Simulation summary

Calculations on a Ge vacancy near the heterointerface of Si0.5Ge0.5 coherently grown on Si(001) (2.1 Å from interface 1 on the Si0.5Ge0.5 side, site with 4 Si neighbors) with HSE06 (remark: one site in one model; a metastable level; a nearby site is lower; a lower state of another sort isn't counted; not converged with the cell's size; this method missed its lab check) yield a transition level above valence band of Si0.5Ge0.5 (0/-2) of 0.36 eV.
Calculations on a regular Si-Si bond with added H near the interface of SiO2 on relaxed Si0.5Ge0.5(001) (0.7 Å into the Si0.5Ge0.5 from interface 2) with r2SCAN (remark: one site in one model; a metastable level in HSE06; the same calculation in HSE06 missed its lab check) yield a transition level above valence band of Si0.5Ge0.5 (+1/0) of 0.29 eV.